Relaxed structures from a DFT study of the reaction SiH2Cl2* → SiHCl2* + H* on Si-terminated tetragonal WSi2(112) precovered with 14.5 O per nm²

They can include metastable forms and reference structures, such as a clean host or a free molecule. Learned potentials proposed many of the starting structures, and made any amorphous part.

A slab (O18Si60W24), relaxed in rev-vdW-DF2 with the first 48 atoms held:
102
Lattice="12.8777 0 0 -3.2607 9.6582 0 0 0 25" pbc="T T F"
Si 3.079 3.092 6
Si 9.518 3.092 6
Si -0.154 6.311 6
Si 6.285 6.311 6
Si 3.051 9.531 6
Si 9.49 9.531 6
Si 5.51 2.3 6.67
Si 11.949 2.3 6.67
Si 2.276 5.519 6.67
Si 8.715 5.519 6.67
Si -0.957 8.739 6.67
Si 5.482 8.739 6.67
W 1.479 1.485 7.322
W 7.918 1.485 7.322
W 4.685 4.705 7.322
W 11.124 4.705 7.322
W 1.451 7.924 7.322
W 7.89 7.924 7.322
Si 3.887 0.671 7.973
Si 10.326 0.671 7.973
Si 0.654 3.89 7.973
Si 7.093 3.89 7.973
Si 3.86 7.109 7.973
Si 10.299 7.109 7.973
Si 3.085 3.098 8.643
Si 9.524 3.098 8.643
Si -0.148 6.317 8.643
Si 6.29 6.317 8.643
Si 3.057 9.537 8.643
Si 9.496 9.537 8.643
W 5.493 2.283 9.294
W 11.932 2.283 9.294
W 2.26 5.503 9.294
W 8.699 5.503 9.294
W -0.973 8.722 9.294
W 5.465 8.722 9.294
Si 1.462 1.468 9.946
Si 7.901 1.468 9.946
Si 4.668 4.688 9.946
Si 11.107 4.688 9.946
Si 1.435 7.907 9.946
Si 7.874 7.907 9.946
Si 3.893 0.676 10.616
Si 10.332 0.676 10.616
Si 0.66 3.896 10.616
Si 7.099 3.896 10.616
Si 3.866 7.115 10.616
Si 10.304 7.115 10.616
W 9.519 3.1 11.211
W -0.146 6.314 11.199
W 3.044 9.525 11.19
W 9.463 9.516 11.209
W 3.048 3.081 11.279
W 6.288 6.293 11.268
Si 8.758 5.534 11.943
Si -0.925 8.696 11.946
Si 5.4 8.757 11.986
Si 11.849 2.245 12.069
Si 5.479 2.276 12.073
Si 2.209 5.504 12.087
Si 1.344 1.583 12.477
Si 11.245 4.779 12.529
Si 7.997 1.559 12.551
Si 4.721 4.671 12.602
Si 1.566 7.989 12.571
Si 8.002 7.992 12.74
W 10.248 0.711 13.211
W 0.598 3.936 13.202
W 7.173 3.904 13.185
W 3.905 7.103 13.199
W 10.412 7.15 13.194
W 3.931 0.642 13.284
Si 6.352 6.496 13.771
O 1.724 0.926 13.99
O 5.88 0.513 14.557
O 9.028 3.874 14.639
O -0.543 7.009 14.564
O 6.931 5.294 14.704
Si 9.827 5.348 14.792
Si -2.397 9.244 14.799
O -0.009 2.991 14.875
Si 5.278 8.435 14.901
Si 6.518 2.085 14.956
Si 3.876 2.467 15.012
O 3.151 6.28 15.004
Si 11.768 1.791 15.091
Si 9.327 2.228 15.113
Si 2.1 5.038 15.095
Si -0.318 5.409 15.112
Si 0.103 8.529 15.081
Si 2.847 8.516 15.095
O 6.486 9.487 15.051
O 2.871 3.632 15.519
O 12.531 0.415 15.555
O 11.095 5.061 15.818
O 7.887 1.873 15.861
O 5.251 2.641 15.895
O 1.468 8.251 15.959
O -1.208 9.021 15.958
O 4.18 8.618 16.117
O 10.6 2.264 16.176
O 0.916 5.398 16.215
